Si: silicon with 3 P added and 4 Si removed, in charge state +1, structure 59b6ed by PBEsol -> energy relative to the initial configuration -0.31 eV